Calculated properties

Crystal	System	Functional	Result
fourth transition state in the aqueous cleavage of the Si-Sn bond of SiF3-SnH3 (a cluster model of SiGeSn) by HF	3 further explicit waters, etchant at 1 mol/L, associative path; at this point: H transfer	B3LYP-D4/C-PCM	Si(central)–Sn(leaving) bond length 4.703 Å; imag. freq. (abs. value) 1235 cm⁻¹
isolated neutral Ti–Ba diatomic system	energetically lowest electronic state obtained	scalar-relativistic r2SCAN	HOMO level at 0.7 Å separation -3.48 eV; HOMO level at 0.8 Å separation -4.32 eV; HOMO level at 0.9 Å separation -4.12 eV; HOMO level at 1 Å separation -3.87 eV; HOMO level at 1.1 Å separation -3.37 eV; HOMO level at 1.2 Å separation -2.89 eV